Q: What does transition-state theory on optB88-vdW//r²SCAN+rVV10 give for the reaction Ru(dmpd)2 → C14H21Ru* + H* (by C-H scission; Ru(dmpd)2 = bis(2,4-dimethylpentadienyl)ruthenium) at a full inhibitor layer of (dimethylamino)trimethylsilane (bound by SiMe3(NMe2) → SiC5H14N* + ½ H2; 1.9 per nm²), less one molecule per cell, on bare Ru(0001) (1.57 nm² cell, gas at 10 Pa) (remark: not checked against measurements; the inhibitors move aside, over an unknown barrier; with estimated vibrations)?
A: The Arrhenius activation energy of the reaction from the adsorbed state (250 °C) is 0.09 eV, the log10 of the rate constant of the reaction from the adsorbed state in s⁻¹ (250 °C) is 12.2, the log10 of the reverse rate constant in s⁻¹ (250 °C) is 6.6 and the log10 of the reaction probability per collision (250 °C) is 0.0.

Task: estimate the transition-state theory on HSE06-D3(BJ)//r²SCAN+rVV10 result for the reaction MoCl5 → MoCl4* + Cl* at a full inhibitor layer of butanethiol (bound by BuSH → C4H9S* + H*; 0.8 per nm²) on clean amorphous HfO2 (lateral cell area 1.19 nm², under 10 Pa of gas) (remark: not checked against measurements; from a constrained structure, not a true saddle; its electronic state is in doubt; one patch of a glass that a learned potential made; with estimated vibrations).
Answer: Arrhenius activation energy of the reaction from the adsorbed state (400 °C) 0.33 eV, log10 of the rate constant of the reaction from the adsorbed state in s⁻¹ (400 °C) 10.7, log10 of the reverse rate constant in s⁻¹ (400 °C) 8.0 and log10 of the forward rate per site in s⁻¹, ignoring the reverse reaction (400 °C) 4.1

Task: estimate the transition-state theory on HSE06-D3(BJ)//r²SCAN+rVV10 result for the reaction Mo(CO)6 → Mo(CO)5* + CO at a full inhibitor layer of butanal (bound by butanal → C4H8O*; 0.9 per nm²) on a-Si3N4 surface bearing 4.3 NH2 groups and 4.3 NH groups per nm² (lateral cell area 1.16 nm², under 10 Pa of gas) (remark: not checked against measurements; its edge-sharing tetrahedra may be unusually reactive; one patch of a glass that a learned potential made; the slab has a lower form; with estimated vibrations).
Answer: Arrhenius activation energy of the reaction from the adsorbed state (250 °C) 1.20 eV, log10 of the rate constant of the reaction from the adsorbed state in s⁻¹ (250 °C) 0.7, log10 of the reverse rate constant in s⁻¹ (250 °C) 5.4 and log10 of the reaction probability per collision (250 °C) -10.2

Q: What does transition-state theory on HSE06-D3(BJ)//r²SCAN+rVV10 give for the reaction O-H* + MoCl5 → O-MoCl4* + HCl at a full inhibitor layer of acetic acid (bound by AcOH + OH* → C2H3O2* + H2O; 5.4 per nm²) on a-Al2O3 (7.2 OH/nm²) (lateral cell area 1.11 nm², under 10 Pa of gas) (remark: not checked against measurements; a higher saddle may lie on the way; a surface atom is drawn up, over an unknown barrier; an unconfirmed saddle; one patch of a glass that a learned potential made; other bonds change too; the reference layer relaxed to a lower form; the slab has a lower form; with estimated vibrations)?
A: The Arrhenius activation energy of the reaction from the adsorbed state (400 °C) is 2.82 eV, the log10 of the rate constant of the reaction from the adsorbed state in s⁻¹ (400 °C) is -7.9 and the log10 of the reaction probability per collision (400 °C) is -18.9.

Q: What does transition-state theory on rev-vdW-DF2//r²SCAN+rVV10 give for the reaction [C4H10O3P]* + HfCp(NMe2)3 → NMe2* + [C4H10O3P]Hf(C5H5)(NMe2)2* (HfCp(NMe2)3 = (cyclopentadienyl)tris(dimethylamido)hafnium) at a full inhibitor layer of butylphosphonic acid (bound by BuPO3H2 → PC4H10O3* + ½ H2; 5.4 per nm²) on clean copper (111) surface (lateral cell area 1.48 nm², under 10 Pa of gas) (remark: not checked against measurements; a higher saddle may lie on the way; a surface atom is drawn up, over an unknown barrier; an inhibitor lifts off the surface, over an unknown barrier; from a constrained structure, not a true saddle; the true top may be higher; with estimated vibrations)?
A: The Arrhenius activation energy of the reaction from the adsorbed state (250 °C) is 0.62 eV, the log10 of the rate constant of the reaction from the adsorbed state in s⁻¹ (250 °C) is 6.8 and the log10 of the forward rate per site in s⁻¹, ignoring the reverse reaction (250 °C) is -4.6.

Q: What does transition-state theory on optB88-vdW//r²SCAN+rVV10 give for the reaction Ru(EtCp)2 → C14H17Ru* + H* (by C-H scission, on the surface's metal atoms; Ru(EtCp)2 = bis(ethylcyclopentadienyl)ruthenium) at a full inhibitor layer of bis(dimethylamino)dimethylsilane (bound by SiMe2(NMe2)2 → SiC4H12N* + C2H6N*; 1.1 per nm²), less one molecule per cell, on clean TiN(100) (lateral cell area 1.78 nm², under 10 Pa of gas) (remark: not checked against measurements; from a constrained structure, not a true saddle; with estimated vibrations)?
A: The Arrhenius activation energy of the reaction from the adsorbed state (250 °C) is 1.16 eV, the log10 of the rate constant of the reaction from the adsorbed state in s⁻¹ (250 °C) is 2.3, the log10 of the reverse rate constant in s⁻¹ (250 °C) is -0.7 and the log10 of the reaction probability per collision (250 °C) is -5.4.

Task: estimate the transition-state theory on optB88-vdW//r²SCAN+rVV10 result for the reaction O-H* + Ru(EtCp)2 → O-Ru(EtCp)* + EtCpH (Ru(EtCp)2 = bis(ethylcyclopentadienyl)ruthenium) at a full inhibitor layer of trimethoxy(phenyl)silane (bound by SiPh(OMe)3 + H* → SiC8H11O2* + CH4O; 2.1 per nm²), less one molecule per cell, on amorphous SiO2 with 4.1 OH per nm² (1.45 nm² cell, gas at 10 Pa) (remark: not checked against measurements; one patch of a glass that a learned potential made; the reference layer relaxed to a lower form; the slab has a lower form; with estimated vibrations).
Answer: Arrhenius activation energy of the reaction from the adsorbed state (250 °C) 1.71 eV, log10 of the rate constant of the reaction from the adsorbed state in s⁻¹ (250 °C) -3.6, log10 of the reverse rate constant in s⁻¹ (250 °C) 6.9, Arrhenius activation energy of desorption of the gaseous product (250 °C) 1.88 eV, log10 of the rate constant of desorption of the gaseous product in s⁻¹ (250 °C) -2.2 and log10 of the forward rate per site in s⁻¹, ignoring the reverse reaction (250 °C) -6.5

Task: estimate the transition-state theory on rev-vdW-DF2//r²SCAN+rVV10 result for the reaction MoO2Cl2 → MoOCl2* + O* at a full inhibitor layer of butylphosphonic acid (bound by BuPO3H2 → PC4H10O3* + ½ H2; 5.4 per nm²) on clean tungsten (110) surface (lateral cell area 1.48 nm², under 10 Pa of gas) (remark: not checked against measurements; a higher saddle may lie on the way; from a constrained structure, not a true saddle; its electronic state is in doubt; other bonds change too; the adsorbed precursor is ionized, so this holds only at about one per cell; the inhibitors move aside, over an unknown barrier; the top may be a constrained point on the way into the layer; with estimated vibrations).
Answer: Arrhenius activation energy of the reaction from the adsorbed state (400 °C) 2.16 eV, log10 of the rate constant of the reaction from the adsorbed state in s⁻¹ (400 °C) -4.2 and log10 of the forward rate per site in s⁻¹, ignoring the reverse reaction (400 °C) -10.7

Q: What does transition-state theory on rev-vdW-DF2//r²SCAN+rVV10 give for the reaction HfCl4 → HfCl3* + Cl* at a full inhibitor layer of bis(dimethylamino)dimethylsilane (bound by SiMe2(NMe2)2 → SiC4H12N* + C2H6N*; 1.3 per nm²) on clean C54-TiSi2(001) (lateral cell area 1.57 nm², under 10 Pa of gas) (remark: not checked against measurements; from a constrained structure, not a true saddle; other bonds change too; the rate leaves out the wait in a deeper state, so may be far too fast; the slab has a lower form; the top may be a constrained point on the way into the layer; with estimated vibrations)?
A: The Arrhenius activation energy of the reaction from the adsorbed state (250 °C) is 0.20 eV, the log10 of the rate constant of the reaction from the adsorbed state in s⁻¹ (250 °C) is 11.6, the log10 of the reverse rate constant in s⁻¹ (250 °C) is -12.9 and the log10 of the reaction probability per collision (250 °C) is -4.1.

Q: What does transition-state theory on r²SCAN+rVV10 give for the reaction Ru(EtCp)2 → C14H17Ru* + H* (by C-H scission; Ru(EtCp)2 = bis(ethylcyclopentadienyl)ruthenium) at a full inhibitor layer of acetylacetone (enol) (bound by Hacac → C5H7O2* + ½ H2; 2.7 per nm²), less one molecule per cell, on bare Co(0001) (1.47 nm² cell, gas at 10 Pa) (remark: not checked against measurements; an unconfirmed saddle; the inhibitors move aside, over an unknown barrier; with estimated vibrations)?
A: The Arrhenius activation energy of the reaction from the adsorbed state (250 °C) is 0.63 eV, the log10 of the prefactor of the reaction from the adsorbed state in s⁻¹ (250 °C) is 13.1, the log10 of the rate constant of the reaction from the adsorbed state in s⁻¹ (250 °C) is 7.1, the log10 of the reverse rate constant in s⁻¹ (250 °C) is 6.9 and the log10 of the reaction probability per collision (250 °C) is -2.5.

Q: What does transition-state theory on optB88-vdW//r²SCAN+rVV10 give for the reaction O-H* + hexyne → O-(hexyne·H)* (hexyne = 3-hexyne) on native oxide of molybdenum, modeled as amorphous MoO3 with 4.1 OH per nm² (lateral cell area 1.46 nm², under 10 Pa of gas) (remark: r2SCAN+rVV10 missed its lab check on sticking probabilities; one patch of a glass that a learned potential made)?
A: The Arrhenius activation energy of the reaction from the adsorbed state (250 °C) is 0.64 eV, the log10 of the rate constant of the reaction from the adsorbed state in s⁻¹ (250 °C) is 5.8 and the log10 of the forward rate per site in s⁻¹, ignoring the reverse reaction (250 °C) is -0.9.

Q: What does transition-state theory on optB88-vdW//r²SCAN+rVV10 give for the reaction O-H* + Ru(tmm)(CO)3 → O-Ru(CO)3(tmm·H)* (Ru(tmm)(CO)3 = tricarbonyl(trimethylenemethane)ruthenium) at a full inhibitor layer of 3-hexyne (bound by hexyne + H* → C6H11*; 2.7 per nm²) on amorphous TiO2 with 4.1 OH per nm² (1.46 nm² cell, gas at 10 Pa) (remark: not checked against measurements; one patch of a glass that a learned potential made; with estimated vibrations)?
A: The Arrhenius activation energy of the reaction from the adsorbed state (250 °C) is 1.94 eV, the log10 of the rate constant of the reaction from the adsorbed state in s⁻¹ (250 °C) is -5.9, the log10 of the reverse rate constant in s⁻¹ (250 °C) is 3.7 and the log10 of the forward rate per site in s⁻¹, ignoring the reverse reaction (250 °C) is -14.1.

Q: What does transition-state theory on rev-vdW-DF2//r²SCAN+rVV10 give for the reaction pyridine → C5H4N* + H* (by C-H scission) on bare Mo(110) (1.12 nm² cell, gas at 10 Pa) (remark: this method missed its lab check on sticking probabilities)?
A: The Arrhenius activation energy of the reaction from the adsorbed state (250 °C) is 0.64 eV, the log10 of the rate constant of the reaction from the adsorbed state in s⁻¹ (250 °C) is 7.2, the log10 of the reverse rate constant in s⁻¹ (250 °C) is 5.4 and the log10 of the reaction probability per collision (250 °C) is 0.0.

Q: What does transition-state theory on ωB97M-V//r²SCAN+rVV10 give for the reaction Zr(NMe2)4 → Zr(NMe2)3* + NMe2* (Zr(NMe2)4 = tetrakis(dimethylamido)zirconium) at a full inhibitor layer of (dimethylamino)trimethylsilane (bound by SiMe3(NMe2) + H* → SiC3H9* + C2H7N; 3.0 per nm²) on hydroxylated monoclinic ZrO2(-111) with 4.5 bridging OH nm⁻² (lateral cell area 1.33 nm², under 10 Pa of gas) (remark: not checked against measurements; a higher saddle may lie on the way; from a constrained structure, not a true saddle; with estimated vibrations)?
A: The Arrhenius activation energy of the reaction from the adsorbed state (250 °C) is 3.27 eV, the log10 of the rate constant of the reaction from the adsorbed state in s⁻¹ (250 °C) is -24.7 and the log10 of the reaction probability per collision (250 °C) is -37.0.

Q: What does transition-state theory on optB88-vdW//r²SCAN+rVV10 give for the reaction Mo(CO)6 → Mo(CO)5* + CO* on clean platinum (111) surface (lateral cell area 1.07 nm², under 10 Pa of gas) (remark: r2SCAN+rVV10 missed its lab check on sticking probabilities; a lower, reacted state exists; its electronic state is in doubt)?
A: The Arrhenius activation energy of the reaction from the adsorbed state (250 °C) is 0.10 eV, the log10 of the rate constant of the reaction from the adsorbed state in s⁻¹ (250 °C) is 11.8, the log10 of the reverse rate constant in s⁻¹ (250 °C) is 2.0 and the log10 of the reaction probability per collision (250 °C) is 0.0.

Q: What does transition-state theory on rev-vdW-DF2//r²SCAN+rVV10 give for the reaction O-H* + HfCl4 → O-HfCl3* + HCl at a full inhibitor layer of acetylacetone (enol) (bound by Hacac + OH* → C5H7O2* + H2O; 2.5 per nm²) on disordered RuO2 on Ru(0001) with an OH density of 3.8 nm⁻² (ruthenium native-oxide model) (lateral cell area 1.57 nm², under 10 Pa of gas) (remark: not checked against measurements; from a constrained structure, not a true saddle; its electronic state is in doubt; one patch of a glass that a learned potential made; the true top may be higher; with estimated vibrations)?
A: The Arrhenius activation energy of the reaction from the adsorbed state (250 °C) is 0.63 eV, the log10 of the rate constant of the reaction from the adsorbed state in s⁻¹ (250 °C) is 7.1 and the log10 of the reaction probability per collision (250 °C) is 0.0.